Computed values

When the (110) surface plane of cubic indium nitride (5.3 Å film) is calculated with GGA-PBE, the surface energy is 1.30 J/m2.